Computed values

r2SCAN meta-GGA run on silicon carbide (space group #186), chlorine on the carbon sublattice at the C core of a basal 90° Shockley partial, 4H polytype, Burgers vector 1/3⟨1-100⟩, line along ⟨11-20⟩, glide plane (0001), core structure: glide set, with the single-period reconstruction, one defect per 12.3 Å of line (remark: not checked against measurements) finished: charge transition level ε(+2/+1) at the dislocation core, relative to the bulk VBM = 0.99 eV, charge transition level ε(+1/-1) at the dislocation core, relative to the bulk VBM = 1.59 eV, charge transition level ε(+3/+2) in the bulk, relative to the VBM = 1.36 eV, charge transition level ε(+2/+1) in the bulk, relative to the VBM = 1.81 eV, charge transition level ε(+1/0) in the bulk, relative to the VBM = 2.05 eV, charge transition level ε(0/-1) in the bulk, relative to the VBM = 2.45 eV
r2SCAN meta-GGA run on indium phosphide (space group #216), carbon on the indium sublattice at the In-core 30° Shockley partial dislocation, Burgers vector 1/6⟨112⟩, line along ⟨110⟩, glide plane (111), core structure: glide set, with its core atoms paired along the line, one defect per 16.7 Å of line (remark: not checked against measurements; includes the potential of a charged line, which depends on the cell) finished: charge transition level ε(+1/0) at the dislocation core, relative to the bulk VBM = 0.90 eV